NaSrTa2O6 (Cmmm) was studied in r²SCAN, where its formation energy from the elements equals -3.07 eV atom⁻¹.

TiCoTe4 (P2/m) was studied in PBEsol, where its formation energy from the elements equals -0.39 eV atom⁻¹.